1. the gas-phase dissociative electron attachment e⁻ + SnH(NH2)2 → Sn(NH2)2⁻ + H: B2GP-PLYP-D3(BJ)//ωB97X-D3(BJ) (remark: not checked against measurements) thermochemical threshold at 0 K 0.87 eV
2. polar orthorhombic (Pca21) ZrO2, clamped to the polar phase's (111) plane at -2% biaxial strain, in its own lowest orientation: GGA-PBEsol (remark: not checked against measurements) shortest edge length of the pseudo-cubic unit cell 5.021 Å, intermediate pseudocubic lattice constant 5.034 Å, longest edge of the pseudocubic cell 5.210 Å
3. freestanding (101)-oriented tetragonal HfO₂ (P42/nmc) thin film with a thickness of 6 cation layers, indexed on a 3.6 × 3.6 × 5.2 Å cell, 1×2 cell, bare, doped with 1 Si for Hf per 89 Å² cell, dopants in the second cation layer: one-shot HSE06 on r2SCAN+rVV10 orbitals and geometries (remark: not checked against measurements; the k-mesh can miss a band edge) IE (dopant-side face) 7.97 eV, VBM depth below the far-side vacuum level 7.98 eV, electron affinity Eea of the film face nearer the dopant atoms 1.86 eV, electron affinity of the far surface 1.87 eV, calculated electronic band gap (counting any surface states) 6.10 eV
4. OH-covered wurtzite CoO(0001) (5.7 bridging OH/nm²) as a model for the native oxide on Co, reaction OH* + BuPO3H2 → O2P(OH)Bu* + H2O (BuPO3H2 = butylphosphonic acid), 1.40 nm² surface unit cell, gas-phase pressure of 10 Pa: transition-state theory on rev-vdW-DF2//r2SCAN+rVV10 (remark: this method missed its lab check on sticking probabilities; an upper limit; no saddle was found; this method nearly closes the oxide's gap; with estimated vibrations) log₁₀ of the net reaction rate per surface site (s⁻¹) at 150 °C, side reactions ignored 4.3, log₁₀ of the net reaction rate per surface site (s⁻¹) at 250 °C, side reactions ignored 4.3, log₁₀ of the net reaction rate per surface site (s⁻¹) at 350 °C, side reactions ignored 4.3, log₁₀ of the net reaction rate per surface site (s⁻¹) at 450 °C, side reactions ignored 4.2
5. H⁻ formation from gaseous ReH₄ by electron-induced ion-pair dissociation, leaving ReH₃⁺: r2SCAN-D4//ωB97X-D3(BJ) (remark: not checked against measurements) thermochemical threshold at 0 K 9.85 eV
6. single Cu adatom at an Ag-substituted A-type step of Cu(111), with every second edge atom replaced by Ag: transition-state theory on r2SCAN+rVV10 (remark: this method missed its lab check on barriers; the added element's arrangement is assumed; the prefactor is assumed, and may be tenfold off) exchange rate per path for step descent at 25 °C 1.2e+07 s⁻¹, exchange rate per path for step descent at 100 °C 1.3e+08 s⁻¹, exchange rate per path for step descent at 250 °C 2.1e+09 s⁻¹, exchange rate per path for step descent at 400 °C 9.5e+09 s⁻¹
7. CF2 adsorbed on Ge(100)-(2×1), with one Cl on each dimer atom, coverage 0.78 per nm², reacted: its C on 2 Ge, inserted into a surface bond, and in the surface 1 Ge-Ge bond opened: HSE06-D3//r2SCAN+rVV10 (remark: not checked against measurements; other products may be lower) ΔE_ads, reactive, from the gas phase (exothermic < 0) -1.84 eV
8. one Na atom on free-standing monolayer h-BN with a six-atom hole (one ring) whose 6 rim atoms each carry one H, where it lands, in a periodic sheet of 72 atoms: r2SCAN+rVV10 highest occupied eigenvalue aligned to the electrostatic vacuum potential on the atom's side -3.13 eV, ε_LUMO relative to E_vac on the atom's side -1.91 eV
9. alpha-aluminium, substitutional In impurity (In_Al): RPBE (remark: the same calculation in PBEsol missed its lab check) Ω_rel 11.1 Å³, strain derivative of the formation energy under tensile biaxial strain in the (111) plane -57 meV/%, dE_f/dε (uniaxial stress ∥ [100], tensile ε > 0) -15 meV/%
10. amorphous Ga-Zn-O with Ga:Zn = 1:5, Zn atom (neighbours O at 1.84, 1.85 and 1.93 Å; nearest metal Zn at 2.78 Å; 4.46 Å from the defect) at an O vacancy (charge +1; the missing O was bonded to 5 Zn; nearest metals Zn at 2.2 Å, Zn at 2.2 Å, Zn at 2.3 Å, Zn at 2.4 Å and Zn at 2.7 Å): HSE06 on r2SCAN geometries (remark: a learned potential made the glass; it may ionize in a larger cell; this form is never the stable one in HSE06) spin-up minus spin-down s-electron count in the atomic PAW sphere 0.003 electrons, p component of the local spin magnetization in the PAW sphere 0.003 electrons, d-orbital spin population in the atom's PAW sphere 0.002 electrons
11. surface-hydroxylated m-HfO₂(1̄11) (2.3 OH_t and 2.3 OH_br per nm²), Hf atom (in C4H12HfN2; bonded to 2 N, and to 4 O of the surface) of the adsorbed product of the step O-H* + O-Hf(NMe2)3* → (O)2Hf(NMe2)2* + HNMe2 (earlier: Hf(NMe2)4 binds at O-H and loses NMe2 as HNMe2), adsorption density 0.76 nm⁻²: PBEsol ΔSCF on r2SCAN+rVV10 geometries (remark: its lab check passed, but had no case like this; the product may have lower forms; less sure for a transition metal in a compound) Hf 4f7/2 chemical shift referenced to the substrate's own Hf 4f7/2 line -0.93 eV
12. monoclinic (P21/c) ZrO2 with In on 6.25% of the cation sites and Ta on 6.25% of the cation sites, stress-free, one quasi-random Zr28In2Ta2O64 cell: r²SCAN orientationally averaged static dielectric constant, clamped cell 20.5, lowest eigenvalue of the clamped static dielectric tensor 16.7, intermediate principal clamped static permittivity ε^S 21.5, greatest principal value of the static relative permittivity tensor at zero strain change 23.1
13. reaction Co(CH2CHCH2)(CO)3* → Co(CH2CHCH2)(CO)2* + CO* on Co/Si-terminated CoSi(100) precovered with 3.8 CO per nm², 1.56 nm² of surface per periodic cell: optB88-vdW//rev-vdW-DF2 (remark: the same calculation in rev-vdW-DF2 missed its lab check on clean surfaces' barriers; an adsorbed state may be short-lived; the barrier may be too high, as the path starts above the reactants' lowest state; an earlier saddle may be higher) reverse activation barrier from the separately adsorbed products 2.25 eV
14. one Ru atom on a free-standing GaSe monolayer missing one Se atom from its upper face: RPBE on r2SCAN+rVV10 geometries (remark: not checked against measurements; the highest hop lies on one face, not in the crossing; assumes that the spin changes freely; leaving the opening costs more) trans-sheet penetration energy barrier measured from the deepest adsorption or binding site 5.03 eV
15. gas-phase reaction [GaBr]2 → 2 GaBr: a collision-limit estimate on PBE0-D3(BJ) (remark: not checked against measurements) log10 of an upper bound on the high-pressure rate constant in s⁻¹ at 200 °C 8.7, log10 of an upper bound on the high-pressure rate constant in s⁻¹ at 300 °C 10.1, log10 of an upper bound on the high-pressure rate constant in s⁻¹ at 400 °C 11.0
16. a-SiO₂ with an OH site density of 4.1 sites/nm², methoxo(methyl)bis(methylcyclopentadienyl)hafnium adsorbed on a full inhibitor layer of acetic acid (bound by AcOH + OH* → C2H3O2* + H2O; 3.4 per nm²), less one molecule per cell,, cell footprint 1.45 nm²: transition-state theory on rev-vdW-DF2//r2SCAN+rVV10 (remark: not checked against measurements; one patch of a glass that a learned potential made; the slab has a lower form; with estimated vibrations) activation energy for molecular desorption from the Arrhenius equation at 250 °C 0.86 eV, log10 k_des (k_des in s⁻¹) for desorption of the intact molecule at 150 °C 8.4, log10 k_des (k_des in s⁻¹) for desorption of the intact molecule at 250 °C 10.4, log10 k_des (k_des in s⁻¹) for desorption of the intact molecule at 350 °C 11.8
17. [Co(C₄H₁₃N₃)(H₂O)₃]2+ in water, octahedral, quartet, ligand bound by 3 amine N; ligand, in any protonation state: diethylenetriamine: B3LYP-D4/C-PCM with 12 explicit outer waters ⟨r(Co–N_amine)⟩ 2.161 Å, average Co–Ow bond distance 2.188 Å, number of hydrogen bonds accepted from the solute by outer-shell water molecules 8, number of hydrogen bonds accepted from outer-sphere water molecules 3
18. diamond cubic Si (Fd-3m), vacancy of Si next to interstitial O, charge +1, spin 1/2, about C2v symmetry, nucleus: Si with 3 Si at 2.32 to 2.33 Å, with the most spin, mean of 2 alike: HSE06 (remark: the isotropic part lacks core polarization) ²⁹Si principal hyperfine coupling constant (smallest in magnitude) -34.4 MHz, ²⁹Si A-tensor principal component of second-largest magnitude -34.4 MHz, ²⁹Si principal hyperfine coupling constant of largest magnitude -140 MHz
19. bare Cu(111) versus amorphous SiO2 with 4.1 OH per nm², initial uptake of (cyclopentadienyl)tris(dimethylamido)hafnium after the inhibitor butyl(dimethylamino)dimethylsilane (100 Pa; a full layer wherever it stays), precursor at 10 Pa: transition-state theory on optB88-vdW//r2SCAN+rVV10 (no better than guessing on published processes) (remark: r2SCAN+rVV10 missed its lab check on sticking probabilities; first steps on ideal surfaces, not a film's selectivity; one patch of a glass that a learned potential made; the slab has a lower form; this approach missed its lab check on selectivity; uptake on Cu(111) is rough; uptake on SiO2 is rough) log10 of the ratio of the uptake rate on Cu(111) to that on SiO₂ at 150 °C 8.0, log10 of the ratio of the uptake rate on Cu(111) to that on SiO₂ at 250 °C 7.4, log10 of the ratio of the uptake rate on Cu(111) to that on SiO₂ at 350 °C 6.5
20. bare Mo(110) slab, reaction Mo(CO)6 → Mo(CO)5* + CO* at a full inhibitor layer of 2,2,6,6-tetramethyl-3,5-heptanedione (enol) (bound by Hthd → C11H19O2* + ½ H2; 1.3 per nm²), less one molecule per cell,, 1.54 nm² surface unit cell, gas-phase pressure of 10 Pa: transition-state theory on optB88-vdW//r2SCAN+rVV10 (remark: not checked against measurements; from a constrained structure, not a true saddle; with estimated vibrations) log10 of the surface reaction rate constant relative to the adsorbed state, k in s⁻¹, T = 250 °C 12.1
21. gas-phase dissociation SnMe(NH2)2 → SnMe(NH2) + NH2: r2SCAN-D4//ωB97X-D3(BJ) (remark: not checked against measurements) bond dissociation energy D_0 1.63 eV
22. bimolecular gas-phase abstraction step H + CoCl₂ → CoCl + HCl: ωB97X-D3(BJ) charge on Co in the first product from Hirshfeld population analysis 0.31 e, H–Cl internuclear separation for the new bond in the second-listed product 1.28 Å, Mayer bond order between the newly bonded H and Cl atoms in the second product 0.99
23. organosilicate glass (SiCOH) with CH2 as a quarter of its bridges (modelled as Si32C16O48H32), one NH3 molecule: r2SCAN+rVV10 (remark: not checked against measurements; the glass is a bond-switching model) median over 5 cells of the minimum solution energy (relative to the free gas, negative if bound) -0.49 eV, median solution energy over 5 cells with zero-point correction (most favourable site in each, relative to the free gas, negative if bound) -0.43 eV
24. SiH3(NMe2) adsorbed on bare Pd(111), coverage 0.95 per nm², reacted: split into SiC2H7N (on Pd) and 2 × H (on Pd), 2 Si-H bonds opened: rev-vdW-DF2 shortest Si_ads–Pd_surf bond distance 2.28 Å